Simulation summary

[LDA on PBEsol geometries] Ru₄₅W₃₀C₂₅ in amorphous form, melt-quenched (remark: some light atoms bonded to each other; a learned potential made the glass): D(EF) = 0.66 states/(eV atom)
[r²SCAN] amorphous 1:3:2 indium-gallium-zinc oxide, Ga atom (bonded to 5 O; to 4 O without the defect; 3.24 Å from the defect) at an O vacancy (charge 0; the missing O was bonded to 2 In, 1 Ga and 1 Zn; nearest metals In at 1.8 Å, Zn at 1.9 Å, In at 2.3 Å, Zn at 3.2 Å and Ga at 3.2 Å) (remark: such values missed their lab check; a learned potential made the glass; includes a lasting rearrangement of the glass): C_Q(⁷¹Ga) = 36.8 MHz, η (EFG) = 0.22
[optB88-vdW//rev-vdW-DF2] reaction MoCp2Cl2* → Mo(cyclo[CCHCHCHCH])CpCl2* + H* on Mo(110) precovered with 24.0 B per nm², 1.75 nm² cell (remark: the same calculation in rev-vdW-DF2 missed its lab check on clean surfaces' barriers; the barrier may be too high, as the path starts above the reactants' lowest state; the search may have missed a lower arrangement of the layer; further bonds break past the saddle): forward activation barrier from the adsorbed reactant = 1.50 eV, transition-state energy referenced to the vapor-phase reactant = -0.63 eV
[PBE0-D3(BJ) on r²SCAN+rVV10 geometries] amorphous SiO2 of low density, reaction Si-O + NH3 → Si-NH2 + H-O of one molecule with one Si-O bond, mean over 3 typical bonds (remark: barely checked against measurements; the glass is a bond-switching model; probably about 0.2 eV too low, to judge by coupled cluster on molecules; at some sites the starting state may be no true minimum; at some sites it includes the molecule's move from another atom, where it may react more easily): energy barrier relative to the most stable pre-reaction complex at the bond = 2.07 eV
[r²SCAN on HSE06 geometries] m-HfO₂, F_O–Sn_Hf center, charge 0, spin 1/2, on the O site with 3 Hf at a mean 2.08 Å, about C1 symmetry, nucleus: O with 3 Hf at 2.12 to 2.22 Å and 1 Sn at 2.32 Å, 2.32 Å from the atom with the most spin (remark: this charge is never the stable one; in a test radical the isotropic part was over 25% off the all-electron value): ¹⁷O isotropic hyperfine coupling constant = -50.2 MHz, uniaxial hyperfine constant b of the oxygen-17 nucleus (A∥ = a + 2b) = -8.56 MHz
[DD-PBE0 on HSE06 geometries] ZrSiO₄ in I4₁/amd, P_Si–P_Si center, charge +1, spin 1/2, about Cs symmetry, nucleus: Zr with 8 O at 2.18 to 2.37 Å, with the most spin (remark: this charge is never the stable one): ∫(ρ↑ − ρ↓) dV over the atom's Voronoi cell = 0.728 electrons
[rev-vdW-DF2//r²SCAN+rVV10] initially bare Ru(10-10), after adsorbing 4.4 F per nm², reaction HF(g) → F(surface) + 1/2 H2(g), 0.92 nm² cell (remark: r2SCAN+rVV10 missed its lab check; its electronic state is in doubt; r2SCAN+rVV10's magnetism here may be an artefact): mean energy of reaction for building up this coverage from zero = -0.64 eV
[HSE06 ΔSCF on r²SCAN geometries] β-Si₃N₄, Mg_Si–Si_N center, charge -1, on the N site with 3 Si at 1.73 Å, atom: N with 2 Si at 1.63 to 1.64 Å and 1 Mg at 1.94 Å, 1.9 Å from the defect (remark: such values missed their lab check): N 1s core-level shift relative to the same site in the perfect crystal = -2.41 eV, N 1s binding energy minus its site-averaged value in the defect-free lattice = -2.31 eV
[dielectric-dependent r²SCAN hybrid on r²SCAN geometries] AlSb in F4̄3m, Mg substituting for Al at the Al core of a 30° Shockley partial, Burgers vector 1/6⟨112⟩, line along ⟨110⟩, glide plane (111), core structure: glide set, with its core atoms paired along the line, one defect per 17.5 Å of line (remark: the same calculation in r2SCAN missed its lab check in Si; includes the potential of a charged line, which depends on the cell): segregation energy to the dislocation for charge state -1, sign chosen so that positive means attraction = 0.15 eV
[optB88-vdW//rev-vdW-DF2] Ru(CH₃C(CH₂)CH₃)Cl(CO)₃ on Al/Ru-terminated RuAl(110) (remark: the same calculation in rev-vdW-DF2 missed its lab check; a ligand is bound by another atom than usual): formation energy w.r.t. Ru(s) + CH₄(g) + H₂O(g) + HCl(g) + H₂(g) = 3.88 eV
[G0W0@ωB97X-D3(BJ)//ωB97X-D3(BJ)] gaseous guan, name: the neutral radical of the N,N'-diisopropyl-2-dimethylamidoguanidinato ligand (remark: not checked against measurements): binding energy of occupied level 1, counted from the highest, with levels of like energy grouped = 8.5 eV, binding energy of occupied level 2, counted from the highest, with levels of like energy grouped = 8.9 eV, binding energy of occupied level 3, counted from the highest, with levels of like energy grouped = 9.5 eV, binding energy of occupied level 4, counted from the highest, with levels of like energy grouped = 9.9 eV, binding energy of occupied level 5, counted from the highest, with levels of like energy grouped = 11.1 eV, binding energy of occupied level 6, counted from the highest, with levels of like energy grouped = 11.6 eV
[ωB97X-D3(BJ)] gaseous Pt(NH2)Cl(CO)2: total dipole moment = 4.24 D
[harmonic transition-state theory on rev-vdW-DF2] the reaction CH3CHCHC(CH3)O* → CH3CCHC(CH3)O* + H* on Al-terminated NiAl(100) (remark: this method missed its lab check on barriers): log10 of the rate constant of the forward reaction in s⁻¹ at 200 °C = 1.9, log10 of the rate constant of the forward reaction in s⁻¹ at 300 °C = 3.9, log10 of the rate constant of the forward reaction in s⁻¹ at 400 °C = 5.4, base-10 logarithm of the per-site reverse rate constant in s⁻¹ at 300 °C and unit coverages = 2.7, log10 γ at 300 °C, γ = reaction probability per gas-surface collision = 0.0
[r²SCAN] a-GaZnO (Ga:Zn = 5:1), O atom (bonded to 2 Ga and 1 Zn; 2.84 Å from the defect) at an O vacancy (charge 0; the missing O was bonded to 3 Ga; nearest metals Ga at 1.5 Å, Ga at 1.6 Å, Ga at 2.3 Å, Ga at 3.4 Å and Ga at 3.4 Å) (remark: such values missed their lab check; a learned potential made the glass): ¹⁷O NMR quadrupolar coupling parameter C_Q = 5.07 MHz, η (EFG) = 0.20
[HSE06] defect complex of C_O and H near the interface of amorphous HfO₂ on amorphous InGa₃Zn₂O₈, 1.9 Å into the amorphous InGa3Zn2O8 from interface 1 (remark: one site in one model; one charge is only metastable; the glass itself may hold the carrier; the passivant doesn't stay bonded at the defect; includes a wider rearrangement of the stack; its depth differs with its charge; this method missed its lab check): defect level (+5/-1) above EV of a-InGa₃Zn₂O₈ = 3.26 eV
[DD-r²SCAN] ZnGaInO₄ in P2/m, Mg_Zn–V_Zn center, with its cations ordered, net spin 1 μB at charge -1 and 0 μB at charge -2 (remark: one charge is never the lowest (negative U); such values missed their lab check): emission bandwidth at 0 K for electron capture by a center of charge -1 = 0.50 eV
[r²SCAN+rVV10//rev-vdW-DF2] the reaction Al(N(CH3)2)2Cl* → Al(N(CH3)2)2* + Cl* on Al-terminated D023-ZrAl3(110) (remark: the same calculation in rev-vdW-DF2 missed its lab check): forward activation barrier from the adsorbed reactant = 0.35 eV, transition-state energy referenced to the vapor-phase reactant = -2.84 eV
[HSE06 on r²SCAN+rVV10 geometries] polar o-Hf₀.₇₅Zr₀.₂₅O₂ with 12.5% of the cations replaced by Y and 3.12% of the O sites left vacant as compensation, stress-free, one quasi-random Hf21Zr7Y4O62 cell, uniform polarization reversal with oxygen crossing the cation planes, through Pbcm (remark: not checked against measurements): energy barrier for polarization reversal = 197.7 meV per formula unit
[r²SCAN] amorphous-phase Ga₂O₃, Ga atom (bonded to 5 O; 3.67 Å from the defect) at an O vacancy holding two H (charge +2; as one H on metal and a hydroxyl; the missing O was bonded to 3 Ga; nearest metals Ga at 1.9 Å, Ga at 2.3 Å, Ga at 2.5 Å, Ga at 2.7 Å and Ga at 2.9 Å) (remark: such values missed their lab check; a learned potential made the glass): C_Q(⁷¹Ga) = 25.1 MHz, η (EFG) = 0.58
[r²SCAN with half a core hole] amorphous Ga-Zn oxide (Ga:Zn = 2:1), O atom (neighbours Ga at 1.87 Å (which has 4 O), Ga at 1.87 Å (4 O), Ga at 2.07 Å (3 O); 3.14 Å from the defect) at an O vacancy (charge 0; the missing O was bonded to 3 Ga; nearest metals Ga at 1.4 Å, Ga at 1.5 Å, Ga at 2.8 Å, Ga at 3.4 Å and Ga at 3.6 Å), 1 eV broadening, energy scale calibrated to ZnO's measured peak (remark: not checked against measurements; a learned potential made the glass; includes a lasting rearrangement of the glass): cross-section at the top of the only O K-edge NEXAFS peak = 1.21 Mb
[r²SCAN ΔSCF on r²SCAN+rVV10 geometries] clean, distorted cubic TaN(100) surface, C atom (in C6H18N3Sn; bonded to 3 H and N; one of 6 alike) of reacted Sn(NMe2)4 (split into C6H18N3Sn (on Ta) and C2H6N (on Ta)), coverage 0.65 per nm² (remark: not checked against measurements; the thin slab distorts; the surface is metastable, as it has a lower form; the slab is probably too thin, so it may be 0.4 eV off; other products may be lower): C 1s BE shift vs. C bonded to 3 H and N in Sn(NMe2)4(g) (WF of adsorbate-free surface added) = -1.45 eV, initial-state ΔBE of C 1s (reference: C bonded to 3 H and N in Sn(NMe2)4 vapor, work function of the adsorbate-free surface added) = 0.55 eV, final-state (screening) part of the C 1s shift (relative to C bonded to 3 H and N in gaseous Sn(NMe2)4, after adding the adsorbate-free surface's work function) = -2.00 eV
[HSE06] m-ZrO₂, point defect Mg_Zr, net spin 1 μB at charge +1 and 0 μB at charge 0 (remark: the same atoms are lower as another defect): generalised configuration coordinate offset ΔQ between the +1 and 0 charge states = 2.34 amu^½ Å, largest single-atom relaxation between charge states +1 and 0 = 0.19 angstrom
[LAK on r²SCAN geometries] a-InZnO (In:Zn = 1:5), O atom (bonded to 1 In and 3 Zn; 3.63 Å from the defect) at interstitial H (charge -1; as a hydroxyl; nearest metals Zn at 2.4 Å, Zn at 2.4 Å, Zn at 2.5 Å, Zn at 2.6 Å and Zn at 2.6 Å) (remark: such values missed their lab check; a learned potential made the glass; it may ionize in a larger cell; metals trap two of the electrons, and in HSE06 such forms are almost never as stable as charge +1; includes a lasting rearrangement of the glass): ¹⁷O NMR quadrupolar coupling parameter C_Q = -2.32 MHz
[r²SCAN] a-InZnO (In:Zn = 5:1), O atom (bonded to 3 In; 3.06 Å from the defect) at interstitial H (charge -1; as H on metal; nearest metals In at 1.8 Å, In at 2.2 Å, In at 2.8 Å, In at 3.0 Å and In at 3.3 Å) (remark: not checked against measurements; a learned potential made the glass; the structure isn't a minimum in HSE06; usually not the lowest form at this charge; without the cell's charged background, about 0.2 eV higher per unit of positive charge; with the core hole its sign may differ): initial-state O 1s core-level binding energy shift relative to the O average in the defect-free film = -0.41 eV, ΔEB(O 1s, initial state) with respect to the same site in the defect-free cell = -0.04 eV